{"compound": "interstitial N segregated to the RuAl(110)/WC-structured TaN(0001) interface with Ta termination of the TaN", "system": "one impurity atom per 1.51 nm², near-coincidence match of 6:10 surface cells, in-plane rotation 24.7°, misfit accommodated by straining TaN 1.6% and -0.5%", "method": "r²SCAN", "remark": "not checked against measurements; an idealized interface, with no sites tried inside the TaN; its electronic state is unsure; the host has moments that may be an artifact; the conductor would break within itself first", "free-surface segregation energy from an interstitial site in bulk RuAl (negative if bound), solute on the TaN fracture surface [eV]": -3.36}
{"compound": "monoclinic ZrO2", "space_group": "P21/c", "system": "interstitial H, charge +1, no free-carrier scattering, 1e20 defects/cm³, averaged over directions", "method": "r2SCAN + T-matrix and Boltzmann transport", "remark": "this method missed its lab check on dopants that give free carriers; the defect's scattering is probably a little low; the host's anharmonic force constants fit less well than usual", "lattice thermal conductivity κL at room temperature for a boundary mean free path of 20 nm [W/m·K]": 5.02, "lattice thermal conductivity κL at room temperature for a boundary mean free path of 100 nm [W/m·K]": 7.37, "lattice thermal conductivity κL at room temperature for a boundary mean free path of 1000 nm [W/m·K]": 9.61}
{"compound": "amorphous Al2O3 with 7.2×10¹⁴ OH/cm²", "system": "reaction [C5H9O2]* + MoCl5 → Cl* + [C5H9O2]MoCl4 at a full inhibitor layer of pivalic acid (bound by tBuCOOH + OH* → C5H9O2* + H2O; 3.6 per nm²), less one molecule per cell,, 1.11 nm² slab cell, gas phase at 10 Pa", "method": "transition-state theory on r2SCAN+rVV10", "remark": "not checked against measurements; from a constrained structure, not a true saddle; one patch of a glass that a learned potential made; the slab has a lower form; with estimated vibrations", "log10(r_net / s⁻¹) per site at 250 °C, competing reactions neglected": -7.0, "log10(r_net / s⁻¹) per site at 400 °C, competing reactions neglected": -6.0, "log10(r_net / s⁻¹) per site at 550 °C, competing reactions neglected": -5.3}
{"compound": "GaN in the flat-layer P6_3/mmc-type hexagonal structure (planarity imposed), with Mg on 4.17% and Hf on 4.17% of cation sites", "system": "no applied stress, one SQS realization with cell contents Ga44Mg2Hf2N48", "method": "r²SCAN", "remark": "not checked against measurements", "total energy relative to the wurtzite structure [meV per formula unit]": 423.5}
{"compound": "electron-induced dipolar dissociation of gaseous MoOCl4 into Cl⁻ and MoOCl3⁺", "method": "B2GP-PLYP-D3(BJ)//ωB97X-D3(BJ)", "remark": "not checked against measurements", "thermodynamic threshold (T = 0 K) [eV]": 7.11}
{"compound": "single N-for-Ni substitution 0.7 Å under the terminating Si plane of NiSi2(111)", "system": "N shifts off the site during geometry optimization", "method": "r2SCAN+rVV10 on rescaled rev-vdW-DF2 geometries", "remark": "the same calculation in rev-vdW-DF2 missed its lab check on pure metals", "substitution energy of N for Ni (N referenced to gas-phase NH3 minus 3/2 H2, Ni to ferromagnetic bulk Ni) [eV]": 3.08}
{"compound": "gaseous Ir(hfac)(C2H4)⁻", "system": "doublet, anion of: (ethylene)(hexafluoroacetylacetonato)iridium", "method": "ωB97X-D3(BJ)", "net Hirshfeld charge on the Ir atom [e]": -0.02, "Hirshfeld charge on the hexafluoroacetylacetonato ligand [e]": -0.62, "q_Hirshfeld(C2H4) [e]": -0.36, "Hirshfeld spin population on the Ir atom": 0.93, "Hirshfeld spin population on the hexafluoroacetylacetonato ligand": 0.01, "Hirshfeld spin population on the ethylene ligand": 0.07}
{"compound": "the Σ43 (761)[-111] symmetric tilt grain boundary in bcc Ta", "method": "r²SCAN", "remark": "not checked against measurements", "work of separation of the perfect crystal along the grain boundary planes [J m-2]": 5.42}
{"compound": "tungsten (W)", "space_group": "Im-3m", "system": "yttrium replacing tungsten at the pure screw (1/2)⟨111⟩ dislocation, b = 1/2⟨111⟩, line direction ⟨111⟩, defect spacing of 8.2 Å along the line", "method": "RPBE on PBEsol geometries", "remark": "the same calculation in r2SCAN missed its lab check", "binding energy to the dislocation (positive = attractive) [eV]": 0.46}
{"compound": "gaseous GaH3(NHMe2)", "system": "name: (dimethylamine)trihydridogallium", "method": "CCSD(T)//ωB97X-D3(BJ)", "remark": "not checked against measurements; the ion is at best metastable; a dipole-bound anion wouldn't show in this basis", "EA_ad (anion is a loosely bound fragment complex) [eV]": -0.50}
{"compound": "cobalt disilicide (CoSi2)", "space_group": "Fm-3m", "system": "Si_Co–Co_i defect pair, lowest-energy structure identified", "method": "RPBE + dilute-defect thermodynamics with r2SCAN vibrations", "remark": "not checked against measurements; the vibrations may not be converged with the k-points", "log₁₀ of the thermal-equilibrium defect concentration per lattice site at 400 °C at exact stoichiometry": -11.1, "log10 ceq (per lattice site) at 400 °C, Co-rich by 0.2 at.%": -13.0, "log10 ceq (per lattice site) at 400 °C, Si-rich by 0.2 at.%": -9.8}
{"compound": "beta-silicon carbide", "system": "titanium-on-carbon substitution (Ti_{C}), charge state +2, off-site Ti (interstitial–vacancy-like), free-carrier scattering neglected, defect concentration 1×10²⁰ cm⁻³", "method": "HSE06 (partly with r2SCAN force constants) + T-matrix and Boltzmann transport", "remark": "the same calculation in r2SCAN missed its lab check on dopants that give free carriers; may not be converged in the phonon mesh; from a small supercell, whose images affect the defect strongly", "lattice thermal conductivity at room temperature with defect scattering from the mass difference only [W/m·K]": 316}
{"compound": "NbAl3", "space_group": "I4/mmm", "system": "F migration by the interstitial mechanism", "method": "RPBE on rescaled r2SCAN geometries", "remark": "not checked against measurements; a lower path may have been missed; the barrier differs much at the rougher settings that chose the path", "activation energy for migration in the (001) plane neglecting zero-point energy [eV]": 0.32, "Em in the (001) plane (incl. r2SCAN ZPE) [eV]": 0.30}
{"compound": "the product complex of the gas-phase ligand exchange Ni(CH2CHCH2)Cp + Si2H6 → NiHCp + CH2CHCH2SiH2SiH3", "system": "singlet", "method": "ωB97X-D3(BJ)", "entropy with respect to the infinitely separated reactants (298 K, 1 bar) [J/(mol K)]": -159.0, "length of the additional Ni-Si bond between the two reactants [Å]": 2.21, "length of the additional C-Si bond between the two reactants [Å]": 2.97, "Mayer bond order of the additional C–Si bond between the two reactants": 0.14, "q_Hirshfeld (first reactant fragment) [e]": -0.03}
{"compound": "L10 CdPd", "method": "LAK", "remark": "not checked against measurements", "ballistic conductance per unit area across the (001) plane [×10¹⁵ S/m²]": 0.807, "ballistic conductance per unit area across the (100) plane [×10¹⁵ S/m²]": 0.619, "ballistic conductance per unit area across the (110) plane [×10¹⁵ S/m²]": 0.530, "ballistic conductance per unit area across the (101) plane [×10¹⁵ S/m²]": 0.646, "ballistic conductance per unit area across the (111) plane [×10¹⁵ S/m²]": 0.624, "orientation-averaged ballistic conductance per unit area [×10¹⁵ S/m²]": 0.643}
{"compound": "gas-phase reaction GaCl2(Me-amd) → GaCl(Me-amd) + Cl", "system": "Me-amd: N,N'-dimethylacetamidinato", "method": "a collision-limit estimate on PBE0-D3(BJ)", "remark": "not checked against measurements", "upper bound on log10(k∞/s⁻¹) at 200 °C": -30.9, "upper bound on log10(k∞/s⁻¹) at 300 °C": -22.6, "upper bound on log10(k∞/s⁻¹) at 400 °C": -16.7}